Simulation summary

ScZr2Au6 in No. 12 by MACE-MPA-0 (machine-learned potential) → E_form -0.61 eV per atom
LaPtPdIn in R3m by OFR2 (remark: doubtful: it includes the strain energy of another functional's geometry) → E_form -0.88 eV per atom
CaY3Si8 in No. 115 by HSE06 → near-Fermi-level density of states (DOS, window half-width ≈ 0.4 eV) 0.307 states/eV per atom
Mo2SeTe3 in P2/m, sheet, 4 layers by rVV10 → electron effective mass 0.62 m0